Computed values

- Co5Ir3P4 (#111): r2SCAN net magnetic moment μ 0.0 μB per atom
- CaAl4 (#139): PBE heat of formation -0.2 eV/atom